Simulation summary

rhombohedral BaO3Ti, iron dopant on a titanium site
functional: r²SCAN
shortest Fe–O separation, defect charge -2: 2.09 Å
Fe off-site displacement, q = -2: 0.12 Å